First-principles data

Within r2SCAN on r2SCAN+rVV10 geometries, a surface N atom (bonded to 3 Si; 0.4 Å below the surface's top heavy atom; one of 12 alike) of clean β-Si<sub>3</sub>N<sub>4</sub>(10-10) surface is found to have a Bader charge of N (ground state) of -2.29 e, a Bader charge of N (with the core hole, counting its charge) of -1.71 e and a range of the initial-state N 1s shifts over the like atoms (highest less lowest) of 0.25 eV.